Simulation summary

Task: estimate the ωB97M-V//ωB97X-D3(BJ) result for gas-phase TaF5(CO) fragmentation yielding TaF5 and CO (remark: not checked against measurements).
Answer: dissociation energy at 0 K 0.38 eV

Task: estimate the r²SCAN-D4//ωB97X-D3(BJ) result for the dissociation of CuFCl into CuCl and F in the gas phase (remark: not checked against measurements; an electronic state is unsure).
Answer: dissociation energy at 0 K 3.81 eV

Task: estimate the ωB97M-V//ωB97X-D3(BJ) result for the gas-phase dissociation TaH → Ta + H (remark: not checked against measurements; a ground state's spin is unsure; an atom's spin-orbit lowering may be too small).
Answer: dissociation energy at 0 K 2.33 eV

Task: estimate the PBE0-D3(BJ)//ωB97X-D3(BJ) result for the gas-phase dissociation Fe(CO)3(NMe3) → Fe(CO)3 + NMe3 (remark: not checked against measurements).
Answer: dissociation energy at 0 K 1.37 eV